Computed values

RhSn2 [Cmce], +2% biaxial strain parallel to (010) by hybrid DFT (HSE06) => calculated Eg 0.00 eV; vs lab value: unstrained RhSn2 (C16, I4/mcm): band gap = 0 eV (a metal, no gap)
Hf3Zr2VN6 [P3m1], +2% biaxial strain parallel to (0001) by DFT (r2SCAN) => a 3.167 angstrom, c-axis lattice parameter 16.07 angstrom, theoretical density 10.15 g/cm3, average nearest-neighbor distance 2.256 angstrom, d_min(Hf–first shell) 2.265 angstrom, longest Hf bond length in the first coordination shell 2.279 angstrom
Li2InGaSe2Te2 [C2] by DFT-PBEsol => theoretical density 4.608 g/cm3, average nearest-neighbor distance 2.535 angstrom, a 8.699 angstrom, b-axis lattice constant 11.66 angstrom, c-axis lattice parameter 6.025 angstrom, conventional unit-cell parameter β 133.8 deg
TiMo2TaO8 [P-6m2] by rev-vdW-DF2 => V/N 11.7 Å3/atom
β-molybdenum digermanide [I4/mmm], -1.2% biaxial strain parallel to (100) by WC => N(E) within ~0.2 eV of EF 0.221 states/eV per atom, mean carrier speed at the Fermi energy 4.007 10⁵ m/s, E(ε) − E(0) 4.895 meV per atom, average in-plane stress (tensile positive) -4.640 GPa
TiCu2Ga5 [I4/mmm] by PET-OMat-S (machine-learned potential) => elastic stiffness c44 31.32 GPa, Poisson's ratio (Hill) 0.342, vL (polycrystal) 4.337 km/s, transverse wave speed cT in a polycrystalline solid 2.125 km/s, Debye temperature from elastic wave velocities 289.1 K
Sn3Ge12Pb [P3m1] by DFT (r2SCAN) => ΔHf 0.10 eV per atom
NbMoSiC3 [P3m1], ordered P3m1 structure with 21% unlike-atom pairs by TM => calculated Eg 0.00 eV